Computed values

1. LiNbO2 (P63/mmc), Mn substituting for Li, 25% Mn: r2SCAN+rVV10 calculated gap between filled and empty levels 0.000 eV
2. intermetallic K2CdSn (Cmcm, #63): r2SCAN calculated gap between filled and empty levels 0.170 eV
3. In4NAs3 (P-4m2, #115): rev-vdW-DF2 calculated gap between filled and empty levels 0.000 eV
4. In3Ga3N2As4 (Cm, #8), P-on-N substitution, 1 of 6 replaced: BEEF-vdW calculated gap between filled and empty levels 0.000 eV
5. KLaTi2O6 (C2/m), N substituting for O (4-fold site), 1 in 18: DD-r2SCANH calculated gap between filled and empty levels 4.123 eV, net spin moment of the cell 1 μB, largest spin moment on one atom 0.591 μB
6. wolframite-type magnesium tungstate, Rh-on-Mg substitution, 1 of 4 replaced: HSE06 calculated gap between filled and empty levels 1.174 eV, net spin moment of the cell 1 μB, largest spin moment on one atom 0.693 μB
7. Sn3SeTe2 (P-3m1, #164), P-on-Se substitution, 1 of 4 replaced: HSE06 calculated gap between filled and empty levels 0.000 eV
8. H2CuSeO5 (P-1, #2): DD-r2SCANH calculated gap between filled and empty levels 4.958 eV, largest spin moment on one atom 0.826 μB
9. Cu2HgSiSeTe3 (Cm, #8), Cd-on-Hg substitution, 1 of 4 replaced: LDA calculated gap between filled and empty levels 0.022 eV
10. CaV2O5 (calcium vanadium oxide) (Pmmn, #59), Nb-on-vanadium substitution, x_Nb = 12.5%: HSE06 (remark: not the ground state) calculated gap between filled and empty levels 0.101 eV, net spin moment of the cell 6.001 μB, largest spin moment on one atom 0.998 μB
11. Zn2Si33C35 (R3), far pair: HISS (remark: doubtful: the run may have ended in a false, metastable or unconverged electronic or spin state) calculated gap between filled and empty levels 0.000 eV
12. Sn3Ge8Si (Cm), neutral Sn interstitial, 36-atom cell: HSE06 calculated gap between filled and empty levels 0.000 eV
13. intermetallic MnAl5 (P-62m, #189): r2SCAN calculated gap between filled and empty levels 0.000 eV
14. InGa4Al2P7 (R3m), neutral P vacancy (site 1 of 7), 42-atom cell: HSE06 calculated gap between filled and empty levels 0.000 eV, largest spin moment on one atom 0.142 μB
15. In5Al3As8 (Cm), neutral As vacancy (site 5 of 8), 32-atom cell: PBEsol calculated gap between filled and empty levels 0.000 eV
16. Na3AsSe3 (R3c, #161), Sn-on-As substitution, 1 of 4 replaced: PBE0 calculated gap between filled and empty levels 1.638 eV, net spin moment of the cell 1 μB, largest spin moment on one atom 0.281 μB
17. Ga7P3AsSb3 (Cm, #8), neutral Ga monovacancy (site 7 of 7), 42-atom host supercell: HSE06 calculated gap between filled and empty levels 0.000 eV
18. Sb2AsS2 (C2/m, #12), Ta-on-Sb substitution (5-fold site), 1 of 12 replaced: vdW-DF2 calculated gap between filled and empty levels 0.000 eV
19. SnPbS2 (Pmmm), neutral S vacancy (next to 6 Pb), 24-atom cell: r2SCAN calculated gap between filled and empty levels 0.000 eV
20. ordered AlAs0.6Sb0.4 (R3m, #160), neutral Al on the Sb site (site 2 of 2), 40-atom host supercell: HSE06 calculated gap between filled and empty levels 0.000 eV
21. Ag4InBi (F-43m), Pb substituting for In, 1 in 4: WC calculated gap between filled and empty levels 0.000 eV
22. 2H delafossite copper aluminum oxide, Mn-on-Al substitution, 1 of 8 replaced: HSE06 (remark: doubtful: the cell's symmetry or starting geometry may have kept it from a lower structure) calculated gap between filled and empty levels 0.000 eV
23. Ga8TeSe3S4 (Pm, #6), neutral Ga on the Se site (site 2 of 3), 32-atom host supercell: r2SCAN+D3(BJ) calculated gap between filled and empty levels 0.000 eV
24. ordered CdS0.6Te0.4 (Cm, #8), P-on-S substitution (site 2 of 3), 1 of 9 replaced: HISS calculated gap between filled and empty levels 0.000 eV
25. 1T-TiS2 (P-3m1), Ce substituting for Ti, 1 in 9: rev-vdW-DF2 calculated gap between filled and empty levels 0.000 eV
26. Hf3ZrS5Te3 (Pm, #6), neutral S monovacancy (site 1 of 5), 24-atom host supercell: vdW-DF2 calculated gap between filled and empty levels 0.000 eV
27. Pb7SnSe8 (lead tin selenide) (P-1, #2), neutral Se monovacancy (site 3 of 4), 32-atom host supercell: rev-vdW-DF2 calculated gap between filled and empty levels 0.000 eV
28. ScCuZrSe4 (scandium copper zirconium selenide) (Imma, #74), neutral O interstitial, 28-atom host supercell: GAM calculated gap between filled and empty levels 0.165 eV
29. Ga3AsSb2 (Pmm2, #25), neutral Ga monovacancy (site 3 of 4), 24-atom host supercell: PBEsol calculated gap between filled and empty levels 0.000 eV
30. BaLaAuTe3 (P21/m), neutral Ba-on-La antisite, 24-atom cell: HSE06 calculated gap between filled and empty levels 0.000 eV
31. enargite-type copper selenophosphate, Pb-on-Cu substitution (site 1 of 2), 1 of 12 replaced: PBEsol calculated gap between filled and empty levels 0.000 eV
32. Ga3Al2N2P3 (I-4m2, #119), neutral N on the P site (next to 4 Al), 50-atom host supercell: PBEsol calculated gap between filled and empty levels 0.000 eV